Calculated properties

Calculations on oxygen vacancy in amorphous In–W–Zn–O (In:W:Zn = 3:1:2) (avg. over sites) with DD-PBE0 (remark: a learned potential made the glass; not checked against measurements; single trapped electrons weren't searched, and may be lower in hybrids; some of its traps are shallow in r2SCAN, and may ionise in a larger cell; at some sites another trap is over 1 eV lower) yield a (0/2+) CTL below the CBM of 0.58 eV and an energy of the conduction band minimum relative to the (+2/0) transition level, after any downhill hop at each charge of 0.50 eV.